DFT results

Calculations on rutile-phase TiO2 containing 2 Sc in place of Ti and 1 vacant O site per 8 formula units (lowest arrangement found, (110) film clamped to the lattice of SnO2, space group Cm) with LDA (remark: not checked against measurements; for one orientation of the dopants; the film keeps a shear from its dopants' order) yield an imposed in-plane lattice strain via the basal cell edge (+ = tensile) of 2.80 % and an in-plane film strain due to the mismatch in c (positive if tensile) of 5.59 %.